{"formula": "Ca3BPO3", "sg": "P63/mmc", "xc": "GGA-PBEsol", "mean electron mass [electron masses]": 0.31}
{"formula": "Sr2HfSnO6", "sg": "Fm-3m", "xc": "GGA-PBEsol", "mean electron mass [electron masses]": 0.34}